DFT-PBEsol gives the (001) surface plane of Y2FeC2 [C2/m, No. 12] (film 11.3 angstroms in thickness) a density of electronic states g(E) within roughly 0.2 eV on either side of the Fermi level of 0.694 states/eV per atom, a spin polarisation in the vicinity of the Fermi level of 13.19 % and a largest local magnetic moment (spin contribution) of 0.637 μ_B.

DFT-r2SCAN gives W2ReS4Se2 [Cm, No. 8] a density of electronic states g(E) within roughly 0.2 eV on either side of the Fermi level of 0.490 states/eV per atom.

DFT-r2SCAN gives the (100) surface plane of FePt4Ni3 [I4/mmm, No. 139] (film 5.7 angstroms in thickness) a density of electronic states g(E) within roughly 0.2 eV on either side of the Fermi level of 0.969 states/eV per atom, a spin polarisation in the vicinity of the Fermi level of -65.51 % and a largest local magnetic moment (spin contribution) of 3.542 μ_B.

DFT (LDA) predicts that the (001) surface plane of Ru5Pt4 [I4/mmm, No. 139] (film 7.6 angstroms in thickness) (remark: doubtful) has a density of electronic states g(E) within roughly 0.2 eV on either side of the Fermi level of 1.185 states/eV per atom.

DFT-PBEsol gives Rh4Ni [R-3m, No. 166] a density of electronic states g(E) within roughly 0.2 eV on either side of the Fermi level of 1.452 states/eV per atom, a spin polarisation in the vicinity of the Fermi level of -12.26 %, a shear modulus (VRH average) of 156.0 GPa, an aggregate Young's modulus Y (VRH) of 394.4 GPa, an elastic stiffness c11 of 519.0 GPa and an elastic stiffness c12 of 179.4 GPa.

DFT-PBEsol gives the (110) surface plane of RuCuGa2 [P4/mmm, No. 123] (film 8.8 angstroms in thickness) a density of electronic states g(E) within roughly 0.2 eV on either side of the Fermi level of 0.494 states/eV per atom.

DFT-PBEsol gives the (110) surface plane of Sc2NiAl [P4/mmm, No. 123] (film 11.3 angstroms in thickness) a density of electronic states g(E) within roughly 0.2 eV on either side of the Fermi level of 0.827 states/eV per atom.

DFT-PBEsol predicts that the (100) surface of CsCuCoS2 [I-4m2] (5.7 Å film) has a density of electronic states g(E) within roughly 0.2 eV on either side of the Fermi level of 0.552 states/eV per atom and a largest local magnetic moment (spin contribution) of 1.942 μ_B.

DFT-HSE06 predicts that the (101) surface plane of TaNi4Al5 [P4/mmm, No. 123] (film 11.2 angstroms in thickness) has a density of electronic states g(E) within roughly 0.2 eV on either side of the Fermi level of 0.315 states/eV per atom.

DFT-r2SCAN predicts that the (100) surface plane of Pt2PdNi6 [P42/mnm, No. 136] (film 15.3 angstroms in thickness) has a density of electronic states g(E) within roughly 0.2 eV on either side of the Fermi level of 0.966 states/eV per atom, a spin polarisation in the vicinity of the Fermi level of -70.14 % and a largest local magnetic moment (spin contribution) of 1.101 μ_B.

rMS-RPBEl predicts that the (110) surface of SrCa2Al [P4mm] (8.2 Å film) has a density of electronic states g(E) within roughly 0.2 eV on either side of the Fermi level of 0.879 states/eV per atom.

DFT-PBEsol gives the (110) surface plane of MgZrCo2 [Fm-3m, No. 225] (film 8.6 angstroms in thickness) a density of electronic states g(E) within roughly 0.2 eV on either side of the Fermi level of 0.735 states/eV per atom.

r2SCAN+D3(BJ) predicts that the (11-20) surface plane of AgAuCuSn [P3m1, No. 156] (film 8.4 angstroms in thickness) (remark: doubtful) has a density of electronic states g(E) within roughly 0.2 eV on either side of the Fermi level of 0.305 states/eV per atom.

DFT-PBEsol gives a (101)-oriented slab of W2Mo (thickness ≈ 12 Å, indexed as {310} in the underlying cubic cell, Ta substituted for the outermost W) a density of electronic states g(E) within roughly 0.2 eV on either side of the Fermi level of 0.617 states/eV per atom.

TM predicts that the (110) surface of Ti6C3O2 [C2/m] (4.3 Å film) has a density of electronic states g(E) within roughly 0.2 eV on either side of the Fermi level of 0.795 states/eV per atom.

r2SCAN+D3(BJ)-ATM predicts that the (100) surface plane of CaPd2Zn2 [I4/mmm, No. 139] (film 8.2 angstroms in thickness) has a density of electronic states g(E) within roughly 0.2 eV on either side of the Fermi level of 0.357 states/eV per atom.

DFT-r2SCAN gives the (010) surface plane of Ti2HfMoC4 [C2/m, No. 12] (film 4.6 angstroms in thickness) a density of electronic states g(E) within roughly 0.2 eV on either side of the Fermi level of 0.428 states/eV per atom.

DFT (LDA) gives the (10-10) surface plane of La6InSn2 [P-62m, No. 189] (film 22.6 angstroms in thickness) a density of electronic states g(E) within roughly 0.2 eV on either side of the Fermi level of 1.452 states/eV per atom.

r2SCAN+D3(BJ) predicts that the (100) surface plane of SrCa2Cu9 [C2/m, No. 12] (film 8.4 angstroms in thickness) (remark: doubtful: the k-mesh, or the interpolation on it, may be too coarse) has a density of electronic states g(E) within roughly 0.2 eV on either side of the Fermi level of 0.378 states/eV per atom.

DFT-HSE06 predicts that a (001)-oriented slab of BaY3Ru (approximately 13 Å thick, indexed in the ordered unit cell, with Ca on the outermost Ba sites) has a density of electronic states g(E) within roughly 0.2 eV on either side of the Fermi level of 0.565 states/eV per atom, a spin polarisation in the vicinity of the Fermi level of 7.67 % and a largest local magnetic moment (spin contribution) of 0.145 μ_B.

DFT-r2SCAN gives Fe2RhAu [I4/mmm, No. 139] a density of electronic states g(E) within roughly 0.2 eV on either side of the Fermi level of 0.573 states/eV per atom, an average electron speed at the Fermi level of 4.575 10⁵ m/s, a spin polarisation in the vicinity of the Fermi level of -56.65 % and a largest local magnetic moment (spin contribution) of 3.205 μ_B.

r2SCAN+rVV10+SOC gives the (10-10) surface plane of HfZr2C3 [P-3m1, No. 164] (film 14.2 angstroms in thickness) a density of electronic states g(E) within roughly 0.2 eV on either side of the Fermi level of 0.337 states/eV per atom.

DFT-r2SCAN predicts that the (100) surface plane of ordered Ba0.75Sr0.25 [C2/m, No. 12] (film 9.2 angstroms in thickness) has a density of electronic states g(E) within roughly 0.2 eV on either side of the Fermi level of 1.404 states/eV per atom.

DFT-HSE06 predicts that the (001) surface of ScNi8P2 [C2/m] (20.2 Å film) has a density of electronic states g(E) within roughly 0.2 eV on either side of the Fermi level of 0.404 states/eV per atom.